Calculated properties

r²SCAN run on amorphous phase of In-Ga-Zn-O with 1:4:1 cation stoichiometry, In atom (with a share of the trapped electrons; neighbours O at 2.10, 2.14, 2.21 and 2.57 Å; nearest metal Ga at 2.67 Å; 1.56 Å from the defect) at an O vacancy with one H 2.0 Å away (charge -1; as H on metal; the missing O was bonded to 1 In and 2 Ga; the metals nearest to the vacant site are Ga at 1.5 Å, In at 1.6 Å, Ga at 2.3 Å, Ga at 3.3 Å and Zn at 3.6 Å) (remark: such values missed their lab check, which had only other elements; a learned potential made the glass; metals trap two of the electrons, and in HSE06 such forms are almost never as stable as charge +1) finished: ¹¹⁵In C_Q = -292 MHz, asymmetry parameter η of the electric field gradient tensor = 0.45
r²SCAN run on amorphous phase of In-Ga-Zn-O with 1:3:2 cation stoichiometry, In atom (bonded to 4 O and 1 H; to 5 O without the defect; 2.00 Å from the defect) at an O vacancy holding one H (charge -1; as H on metal; the missing O was bonded to 2 In, 1 Ga and 1 Zn; nearest metals Ga at 2.1 Å, In at 2.2 Å, Zn at 2.2 Å, In at 2.4 Å and Zn at 3.2 Å) (remark: such values missed their lab check, which had only other elements; a learned potential made the glass; it may ionize in a larger cell; metals trap two of the electrons, and in HSE06 such forms are almost never as stable as charge +1) finished: ¹¹⁵In C_Q = 254 MHz, asymmetry parameter η of the electric field gradient tensor = 0.62
r²SCAN run on amorphous phase of In-Ga-Zn-O with 2:1:2 cation stoichiometry, In atom (bonded to 6 O; to 5 O without the defect; 2.68 Å from the defect) at interstitial H (charge +1; as a hydroxyl; nearest metals Ga at 2.5 Å, Ga at 2.5 Å, Zn at 2.6 Å, In at 2.7 Å and In at 2.7 Å) (remark: such values missed their lab check, which had only other elements; a learned potential made the glass; includes a lasting rearrangement of the glass) finished: ¹¹⁵In C_Q = 177 MHz, asymmetry parameter η of the electric field gradient tensor = 0.61
r²SCAN run on amorphous In-Zn oxide (In:Zn = 1:2), In atom (bonded to 5 O at 2.11 to 2.25 Å), defect-free, quenched sample 3 (remark: such values missed their lab check, which had only other elements; a learned potential made the glass) finished: ¹¹⁵In C_Q = -161 MHz, asymmetry parameter η of the electric field gradient tensor = 0.51
r²SCAN run on amorphous phase of In-Ga-Zn-O with 5:1:3 cation stoichiometry, In atom (bonded to 5 O; 3.99 Å from the defect) (the higher in coupling of 2 such) at an O vacancy holding two H (charge 0; as two H on metals; the missing O was bonded to 2 In and 2 Zn; nearest metals In at 2.1 Å, Zn at 2.3 Å, In at 2.4 Å, Zn at 2.6 Å and Zn at 3.7 Å) (remark: such values missed their lab check, which had only other elements; a learned potential made the glass; the sign means little, as η is near 1) finished: ¹¹⁵In C_Q = 223 MHz, asymmetry parameter η of the electric field gradient tensor = 0.94
r²SCAN run on amorphous phase of In-Ga-Zn-O with 2:1:3 cation stoichiometry, In atom (bonded to 5 O; 3.34 Å from the defect) at interstitial H (charge +1; as a hydroxyl; nearest metals Zn at 2.4 Å, In at 2.5 Å, Zn at 2.7 Å, In at 2.7 Å and Ga at 3.0 Å) (remark: such values missed their lab check, which had only other elements; a learned potential made the glass; includes a lasting rearrangement of the glass) finished: ¹¹⁵In C_Q = -162 MHz, asymmetry parameter η of the electric field gradient tensor = 0.35
r²SCAN run on amorphous In-Zn oxide (In:Zn = 2:1), In atom (bonded to 6 O; to 5 O without the defect; 3.80 Å from the defect) at interstitial H (charge +1; as a hydroxyl; nearest metals Zn at 2.3 Å, Zn at 2.4 Å, In at 2.7 Å, Zn at 2.9 Å and In at 2.9 Å) (remark: such values missed their lab check, which had only other elements; a learned potential made the glass) finished: ¹¹⁵In C_Q = 257 MHz, asymmetry parameter η of the electric field gradient tensor = 0.40
HSE06 on r²SCAN geometries run on amorphous phase of In-Ga-Zn-O with 3:2:1 cation stoichiometry, In atom (bonded to 6 O; 2.56 Å from the defect) at interstitial H (charge -1; as a hydroxyl; nearest metals Ga at 2.5 Å, In at 2.6 Å, Zn at 2.6 Å, Zn at 3.0 Å and In at 3.1 Å) (remark: such values missed their lab check, which had only other elements; a learned potential made the glass; it may ionize in a larger cell; metals trap two of the electrons, and in HSE06 such forms are almost never as stable as charge +1; includes a lasting rearrangement of the glass) finished: ¹¹⁵In C_Q = 126 MHz